Computed values

TiMoN₂ in P3̄m1, uniaxial strain ∥ [11̄00]: +3%
functional: MACE-MPA-0 (machine-learned potential)
volume: 10.1 Å³/atom

HfSi₃O₈ in P3
functional: RPBE
theoretical smallest direct gap: 5.569 eV

Ge₅Si₃ in P3m1, uniaxial strain ∥ [112̄0]: -0.5%
functional: Tersoff (force field)
volume: 21.5 Å³/atom

BaSrHf2O6 in Fm-3m, +1.6% biaxial strain in the (110) plane, other dimensions held
functional: PBEsol
remark: doubtful
energy relative to the unstrained cell: 8.506 meV/atom

Bi₃Sb₅ in R3m, (0001) in-plane biaxial strain of -1.5%
functional: PBEsol
lattice constant a: 8.684 Å
lattice constant c: 11.53 Å
density: 8.174 g/cm³
mean distance to the nearest neighbour: 2.945 Å
shortest distance from Sb to its first shell of neighbours: 2.912 Å
longest distance from Sb to its first shell of neighbours: 3.427 Å

half-Heusler LiMgBi
functional: PET-OMat-S (machine-learned potential)
shear modulus (Hill average): 16.85 GPa
Young's modulus (Hill average): 42.60 GPa
elastic constant C11: 48.39 GPa
elastic constant C12: 20.99 GPa
elastic constant C44: 19.35 GPa
Poisson's ratio (Hill average): 0.264

Sn5S2Se8 in P-3m1
functional: PBE+D3(BJ)
remark: doubtful
lattice constant c: 29.79 Å

W3Mo5N8 in Pmm2, Pmm2 order with 56% unlike pairs
functional: r2SCAN+SOC
remark: doubtful: it includes the strain energy of another functional's geometry
formation energy: -0.40 eV/atom

Zn₂STe in P4̄m2
functional: PET-OMat-S (machine-learned potential)
bulk modulus: 52 GPa

MgAs₂TiS₆ in R3
functional: PBEsol
lowest optical phonon at the zone centre (negative if imaginary): 77.07 cm⁻¹

ZrSnS4, sheet
functional: HSE06
ionization energy: 7.16 eV

Zn2Cd3Sn3O8 in C2
functional: HSE06@PBE
theoretical smallest direct gap: 1.651 eV

cubic ReO3 in Pm-3m
functional: PBEsol
remark: without LO-TO splitting
highest zone-center phonon frequency: 719 cm-1

Tl₂OsCl₃Br₃ in Fmm2, (001) in-plane biaxial strain of +2.4%
functional: PBEsol
lattice constant a: 9.837 Å
lattice constant b: 10.30 Å
lattice constant c: 9.654 Å
density: 6.420 g/cm³
mean distance to the nearest neighbour: 2.614 Å
shortest distance from Os to its first shell of neighbours: 2.313 Å

FeNi₃B₄ in Pm
functional: PBE
theoretical band gap: 0.00 eV

Ca2CuO3 in Immm
functional: PW91
density of states within about 0.2 eV of the Fermi level: 0.120 states/eV per atom